First-principles data

| Formula | Symmetry | System | Functional | Remark | Result |
|---|---|---|---|---|---|
| Ir$_{3}$YB$_{2}$ | P6/mmm, no. 191 | S dopant on a B site (SB), 1-in-12 replacement | PET-MAD-S 1.6 (machine-learned potential) | - | substitution energy 1.05 eV |
| In$_{4}$NP$_{3}$ | Pmm2, no. 25 | S dopant on a N site (SN), 1-in-4 replacement | r2SCAN+D3(BJ)-ATM | - | substitution energy -1.73 eV |
| ScLuY$_{2}$O$_{6}$ | P$\bar{6}$m2, no. 187 | N dopant on an O site (NO) (next to 3 Lu), 1-in-18 replacement | DFT-r2SCAN | - | net spin moment of the cell 1 μB; largest spin moment on one atom 0.634 μB |
| Ag$_{4}$Au$_{3}$Mg$_{2}$ | C2/m, no. 12 | neutral Mg self-interstitial ($\mathrm{Mg_{i}}$), pure-element reservoirs, 36-atom supercell | DFT-HSE06 | doubtful: it includes the strain energy of another functional's geometry | formation energy 1.90 eV |
| Pd$_{14}$VSc | P4/mmm, no. 123 | - | DFT-PBEsol | - | density of states within about 0.4 eV of the Fermi level 1.125 states/eV per atom; spin polarisation near the Fermi level 3.82 %; largest spin moment on one atom 0.402 μB |
| (100)-oriented CuMoTi surface | P4/nmm, no. 129 | 4.7-Å-thick slab | DFT (LDA) | doubtful: it includes the strain energy of another functional's geometry | surface energy 2.86 J/m² |
| Sc3PtAu2In3 | P31m | Zn substituting for In, 1 in 9 | DFT-r2SCAN | - | lattice constant a 7.576 Å; lattice constant c 3.584 Å; mean distance from the doped site to its 4 nearest neighbours 2.674 Å; change in volume per atom -1.050 % |
| RbSnSe₂S | P1̄ | - | MACE-MPA-0 (machine-learned potential) | - | bulk modulus 15 GPa |
| Al$_{2}$Cu$_{4}$TiSc | Fddd, no. 70 | Lu dopant on a Sc site (LuSc), 1-in-4 replacement | DFT-r2SCAN | - | density of states within about 0.4 eV of the Fermi level 0.308 states/eV per atom |
| VFePt2 | P4/mmm | neutral V vacancy, 32-atom cell | DFT-PBEsol | doubtful | density of states within about 0.4 eV of the Fermi level 0.765 states/eV per atom; spin polarisation near the Fermi level -71.95 %; net spin moment of the cell 11.57 μB; largest spin moment on one atom 2.643 μB |
| (100)-oriented Bi$_{2}$Pd$_{4}$Sr surface | P4$_{2}$/mnm, no. 136 | 12.3-Å-thick slab | r2SCAN+SOC | - | work function 3.33 eV |
| IrLaGe | P6$_{3}$/mmc, no. 194 | - | DFT-PBEsol | - | formation energy -0.80 eV per atom |
| Ti10AuSb5 | C2 | neutral Sb vacancy (next to 10 Ti), 32-atom cell | r2SCAN+SOC | - | density of states within about 0.4 eV of the Fermi level 0.938 states/eV per atom |
| TaMo5 | P-3m1 | (11-20) surface, 4.5 Å film | PET-MAD-S 1.6 (machine-learned potential) | - | surface energy 2.84 J/m² |
| CoNi4 | R-3m | (10-11) surface, 6.3 Å film | DFT-r2SCAN | - | surface energy 2.55 J/m² |
| molybdenum monoboride (MoB) | - | (100) slab, approx. thickness 8 Å, Fe instead of the outermost Mo | DFT-HSE06 | - | calculated band gap 0.00 eV |